{"compound": "Al3GaSb4", "space_group": "P-43m", "method": "PET-OMAD-S (machine-learned potential)", "volume [Å³/atom]": 29.0}
{"compound": "NbSiCSn", "space_group": "Pmm2", "method": "PET-OMat-S (machine-learned potential)", "volume [Å³/atom]": 17.3}
{"compound": "Pt5TlSi", "space_group": "P4/mmm", "system": "+2.25% biaxial strain in the (001) plane", "method": "PBEsol", "volume [Å³/atom]": 16.3}
{"compound": "RhCo11", "space_group": "Pmm2", "system": "at 10 GPa", "method": "PBEsol", "volume [Å³/atom]": 10.3}
{"compound": "Cd4ZnSeS4", "space_group": "Cm", "system": "-1.2% [010] uniaxial strain", "method": "PBEsol", "volume [Å³/atom]": 23.9}
{"compound": "Mn2NiZn", "space_group": "P4/mmm", "system": "-1% uniaxial strain along [100]", "method": "PBEsol", "volume [Å³/atom]": 12.3}
{"compound": "TaNbCN", "space_group": "P3m1", "system": "biaxial ε∥ = +1%, (0001) plane", "method": "PBE", "volume [Å³/atom]": 11.1}
{"compound": "cubic CsSnBr3", "space_group": "Pm-3m", "system": "-1% biaxial strain in the (110) plane", "method": "PBEsol", "volume [Å³/atom]": 38.2}